DFT results

Crystal; Case; Method; Remark; Passivation reaction energy (negative if exothermic) exchanging atoms with rhombohedral Sb and Si (Fermi level at mid-gap of Si) [eV]
a Si dangling bond (backed by three Si) with Sb in place of the Si near the interface of Al2O3 on Si(001); 0.9 Å into the Si from interface 1, the upper (001) face of Si against Al2O3; r2SCAN; "one site in one model; not checked against measurements"; -0.59
interface between Si4O5N2 and Si(001); Si dangling bond (backed by three Si, a model of the Pb1 centre) with Sb in place of the Si near the interface, 1.1 Å into the Si from interface 2; r2SCAN; "one site in one model; not checked against measurements"; -0.65